Calculated properties

Task: estimate the r2SCAN+rVV10 result for the (100) surface of ZnGeSb2 (space group P21/c).
Answer: surface energy per unit area 0.48 J/m2

Q: What does DFT (r2SCAN) give for the (111) surface of NiIr7 (space group Fm-3m)?
A: The surface energy per unit area is 2.45 J/m2.

Q: What does r2SCAN+rVV10 give for a (0001)-oriented cobaltous bromide surface (space group P-3m1)?
A: The surface energy per unit area is 0.12 J/m2.

Q: What does DFT (r2SCAN) give for a (130)-oriented Be3Al6GeSi2N12 surface (space group Pc) (remark: may be polar)?
A: The surface energy per unit area is 2.34 J/m2.

Task: estimate the DFT (r2SCAN) result for a (001)-oriented LiBe4P3 surface (space group I4mm) (remark: may be polar).
Answer: surface energy per unit area 0.37 J/m2

Task: estimate the DFT (r2SCAN) result for a (211)-oriented VMn3C surface (space group Pm-3m).
Answer: surface energy per unit area 2.06 J/m2

Q: What does r2SCAN+rVV10 give for a (111)-oriented VCo surface (space group Pm-3m)?
A: The surface energy per unit area is 3.43 J/m2.

Task: estimate the DFT (r2SCAN) result for a (331)-oriented lithium hydride surface (space group F-43m) (remark: may be polar).
Answer: surface energy per unit area 0.75 J/m2

Task: estimate the DFT (r2SCAN) result for a (001)-oriented BaAg2Se2 surface (space group I4_1/amd) (remark: perhaps lowered by a distortion).
Answer: surface energy per unit area 0.29 J/m2

Task: estimate the DFT (r2SCAN) result for the (110) surface of AgNiO3 (space group Cmmm).
Answer: surface energy per unit area 0.93 J/m2

Q: What does DFT (r2SCAN) give for a (101)-oriented FeNi2Ge2As surface (space group Pnma)?
A: The surface energy per unit area is 1.39 J/m2.

Task: estimate the DFT (r2SCAN) result for the (10-12) surface of Ca2MgS3 (space group P-3m1).
Answer: surface energy per unit area 0.48 J/m2

Q: What does DFT (r2SCAN) give for a (111)-oriented YMgCu4 surface (space group F-43m)?
A: The surface energy per unit area is 1.46 J/m2.

Task: estimate the r2SCAN+rVV10 result for a (02-21)-oriented MgGaBi surface (space group P3m1) (remark: perhaps lowered by a distortion).
Answer: surface energy per unit area 0.32 J/m2

Task: estimate the DFT (r2SCAN) result for a (11-21)-oriented ScNi5 surface (space group P6/mmm).
Answer: surface energy per unit area 2.12 J/m2

Task: estimate the DFT (r2SCAN) result for a (110)-oriented cesium triiodogermanate surface (space group P2_12_12_1).
Answer: surface energy per unit area 0.11 J/m2

Task: estimate the DFT (r2SCAN) result for a (001)-oriented CuGaAs2Se2 surface (space group Cm) (remark: may be polar).
Answer: surface energy per unit area 0.30 J/m2

Task: estimate the DFT (r2SCAN) result for a (10-12)-oriented FeRu3 surface (space group P-6m2).
Answer: surface energy per unit area 2.89 J/m2

Q: What does DFT (r2SCAN) give for a (201)-oriented Sc3ZrO surface (space group Cm)?
A: The surface energy per unit area is 1.46 J/m2.

Q: What does DFT (r2SCAN) give for a (0001)-oriented HfTi7 surface (space group P-6m2)?
A: The surface energy per unit area is 2.12 J/m2.

Task: estimate the DFT (r2SCAN) result for a (201)-oriented sodium ferrite surface (space group P2_13) (remark: perhaps lowered by a distortion).
Answer: surface energy per unit area 0.91 J/m2

Q: What does DFT (r2SCAN) give for a (110)-oriented surface of BeH(BH4) (space group I2_12_12_1)?
A: The surface energy per unit area is 0.19 J/m2.

Q: What does DFT (r2SCAN) give for a (10-12)-oriented CrRu3 surface (space group P6_3/mmc)?
A: The surface energy per unit area is 2.80 J/m2.

Q: What does DFT (r2SCAN) give for a (211)-oriented LuTaRu4Sn2 surface (space group I4_1/amd)?
A: The surface energy per unit area is 2.31 J/m2.